Calculated properties

Compound  Space group  System  Functional  Result  experiment
ordered SrTi0.5Hf0.5O3  Amm2  +1% equibiaxial strain in (001)  PBE  longest distance from Sr to its first shell of neighbours 3.110 Å; strain normal to the (001) plane -0.725 %  -
TiTaAl2  P3m1  +1.2% biaxial strain in the (0001) plane  PBE  strain normal to the (0001) plane -0.632 %  -
delta′-NbN  P63/mmc  +2.4% uniaxial strain along [0001]  PBEsol  lattice constant a 2.943 Å; lattice constant c 5.636 Å; density 8.399 g/cm³; mean distance to the nearest neighbour 2.207 Å; shortest distance from N to its first shell of neighbours 2.207 Å; longest distance from N to its first shell of neighbours 2.207 Å  unstrained NbN (fcc, Fm-3m): density 8.47 g/cm³; unstrained NbN (hexagonal, P63/mmc): a = 2.968, c = 5.548 Å
InSe  P63/mmc  on the lattice of InTe  r2SCAN  theoretical band gap 0.00 eV  InSe (phase not stated): band gap 1.27 eV (single crystal, n-type, long-wavelength photoresponse cut-off, photocurrent spectrum cut-off)